When ScPdP (P31m) is calculated with PBEsol (remark: doubtful: the average over energy may be far from the value at the Fermi level itself, and can even change the other way), the N(E) within ~0.4 eV of E<sub>F</sub> is 0.278 states/eV per atom.
When the (10-10) face of Ca<sub>5</sub>ZnPb<sub>3</sub> (P6<sub>3</sub>/mcm) (film thickness 8.1 Å) is calculated with r²SCAN+SOC, the N(E) within ~0.2 eV of E<sub>F</sub> is 0.756 states/eV per atom.
When CaIn<sub>3</sub>Bi<sub>2</sub> (C2/c) is calculated with PBEsol, the N(E) within ~0.4 eV of E<sub>F</sub> is 0.450 states/eV per atom.
When SrBe<sub>2</sub>PAs (I4mm) is calculated with HSE03, the m<sub>e</sub>* is 0.36 m0.
When a neutral K interstitial in KGeF2Cl (P21/m) (40-atom cell, from the pure elements) is calculated with SCAN+rVV10 (remark: doubtful: it includes the strain energy of another functional's geometry), the formation energy E<sub>f</sub> is -0.31 eV.
We ran PET-OMAD-S (machine-learned potential) on the (001) surface of NaSO4 (P-1) (11.5 Å film) and found that its surface energy γ is 0.21 J m⁻².
When Te substituting for S (site 2 of 3) in HgZn3S4 (Pmn21) (1 in 16) is calculated with HSE06, the unit-cell parameter a is 7.901 Å, the lattice constant b is 6.817 Å, the lattice parameter c is 6.476 Å, the ⟨d⟩ from the doped site to its 4 NNs is 2.635 Å and the ΔV/V (per-atom volumes) is 2.321 %.
When the (100) face of MgPt<sub>2</sub>Al (I4/mmm) (film thickness 10.2 Å) is calculated with r²SCAN+rVV10 (remark: doubtful: it includes the strain energy of another functional's geometry), the surface energy γ is 1.79 J m⁻².
When VTi3C3N (R3m) is calculated with PET-OMAD-S (machine-learned potential) (remark: without LO-TO splitting), the highest Γ-point phonon frequency is 718 cm⁻¹.
When a sheet of Pt3Sn2SeS9 (Cm) (2 layers) is calculated with SCAN+rVV10, the calculated minimum direct band gap is 1.496 eV.
When Si substituting for Mn (SiMn) in MnB<sub>2</sub> (P6/mmm) (site fraction 1/8) is calculated with PBEsol (remark: not the ground state), the N(E) within ~0.4 eV of E<sub>F</sub> is 0.428 states/eV per atom, the spin polarization ratio near the Fermi energy is -4.63 %, the net magnetic moment of the simulation cell (spin only) is 12.42 Bohr magnetons and the largest single-site spin moment (m<sub>max</sub>) is 2.094 Bohr magnetons.
When the (001) face of Ta<sub>2</sub>MoO<sub>6</sub> (P4<sub>2</sub>/mnm) (film thickness 8.5 Å) is calculated with PET-MAD-S 1.6 (machine-learned potential), the surface energy γ is 2.32 J m⁻².
When a slab model of the (010) surface of Ca<sub>2</sub>MnO<sub>4</sub> (approximately 14 Å thick, indexed in the ordered unit cell, with Pb on the outermost Ca sites) is calculated with PBEsol, the CBM depth below vacuum is 3.71 eV.
We ran HSE06 on Li substituting for Ag (LiAg) in AgInGa<sub>2</sub> (P4/mmm) (site fraction 1/8) and found that its N(E) within ~0.4 eV of E<sub>F</sub> is 0.330 states/eV per atom.
We ran HSE06 on H substituting for O (H<sub>O</sub>) (4-fold site) in orthorhombic YVO<sub>3</sub> (site fraction 1/24) (remark: doubtful: it includes the strain energy of another functional's geometry) and found that its substitution energy E<sub>sub</sub> is 5.06 eV.
We ran r²SCAN on a neutral W-on-Al antisite in Nb2WAlC2 (P63mc) (48-atom cell) and found that its avg. 1NN radial relaxation around the defect (+ outward, − inward) is -0.003 Å and its largest host-atom relaxation distance is 0.040 Å.
We ran r²SCAN on Zr3MoC2N2 (P1) and found that its unit-cell parameter a is 3.238 Å, its lattice constant b is 5.588 Å and its lattice parameter c is 5.608 Å.
When Be<sub>4</sub>B (P4/nmm) is calculated with v2-sregTM, the N(E) within ~0.4 eV of E<sub>F</sub> is 0.089 states/eV per atom.
When a slab model of the (100) surface of Co<sub>2</sub>Pd<sub>2</sub>Ni<sub>5</sub> (approximately 10 Å thick, indexed in the ordered unit cell, with Pt on the outermost Co sites) is calculated with PBEsol, the average distance from each atom to its closest neighbor is 2.463 Å, the z<sub>max</sub> − z<sub>min</sub> of the atomic positions is 9.848 Å and the nearest-neighbor distance between a substituted site and the rest of the film is 2.481 Å.
When the (11-20) face of Co<sub>3</sub>Ni<sub>2</sub> (R-3m) (film thickness 3.7 Å) is calculated with PBEsol+SOC, the workfunction is 4.55 eV.
When the (11-20) face of Ti<sub>3</sub>Ru<sub>4</sub>Zn (R-3m) (film thickness 8.6 Å) is calculated with PBEsol, the workfunction is 4.71 eV.
We ran HSE06 on a neutral Ba vacancy (VBa) (site 2 of 3) in Ba<sub>4</sub>Bi<sub>2</sub>O (P2<sub>1</sub>/m) (28-atom cell, chemical potentials of the pure elements) (remark: doubtful: it includes the strain energy of another functional's geometry) and found that its formation energy E<sub>f</sub> is 3.29 eV.
We ran r²SCAN on the (11-20) face of Mg<sub>4</sub>Pt<sub>2</sub>PdAg (R-3m) (film thickness 4.5 Å) and found that its average distance from each atom to its closest neighbor is 2.670 Å, its geometric slab thickness excluding atomic radii is 2.630 Å and its minimum interatomic distance is 2.641 Å.
When Ta<sub>3</sub>GaN (Cmcm) is calculated with PBEsol, the mean atomic volume is 14.1 A^3/atom.
When Ce<sub>2</sub>InGe<sub>2</sub> (P4/mbm) is calculated with rMS-RPBEl, the N(E) within ~0.4 eV of E<sub>F</sub> is 2.167 states/eV per atom, the spin polarization ratio near the Fermi energy is 66.63 % and the largest single-site spin moment (m<sub>max</sub>) is 0.707 Bohr magnetons.
We ran HSE06+D3(BJ) on Cl substituting for S (ClS) (site 1 of 2) in SnPt<sub>3</sub>S<sub>4</sub>Se<sub>4</sub> (P-3m1) (site fraction 1/16) (remark: doubtful: it includes the strain energy of another functional's geometry) and found that its substitution energy E<sub>sub</sub> is 1.12 eV.
We ran HISS on TiVO<sub>4</sub> (Pmma) and found that its largest single-site spin moment (m<sub>max</sub>) is 0.871 Bohr magnetons.
When In<sub>2</sub>GaBi<sub>3</sub> (P2/m) is calculated with r²SCAN, the unit-cell parameter a is 3.472 Å, the lattice constant b is 4.809 Å, the lattice parameter c is 3.428 Å, the volumetric mass density is 8.960 g/cm3, the average distance from each atom to its closest neighbor is 3.402 Å and the average bond length from In to its 12 closest atoms is 3.444 Å.
We ran vdW-DF-C09 on SrPdMnGe2 (I-4m2) and found that its N(E) within ~0.4 eV of E<sub>F</sub> is 0.538 states/eV per atom, its spin polarization ratio near the Fermi energy is 12.58 % and its largest single-site spin moment (m<sub>max</sub>) is 3.310 Bohr magnetons.
We ran PBEsol on Zn substituting for Ga (site 6 of 8) in Ga8P7As (P3m1) (1 in 24) and found that its calculated widest band gap in the vicinity of the Fermi level is 0.901 eV and its calculated gap between the highest occupied and lowest unoccupied levels is 0.000 eV.
When Br substituting for Se (3-fold site) in LaZr4Se8 (R-3m) (1 in 16) is calculated with HSE06, the substitution energy E<sub>sub</sub> is 0.36 eV.
When a neutral Ru vacancy (VRu) in RuCo<sub>2</sub>NiAl<sub>4</sub> (P4/mmm) (32-atom cell, chemical potentials of the pure elements) is calculated with PET-OMat-S (machine-learned potential), the formation energy E<sub>f</sub> is 2.04 eV.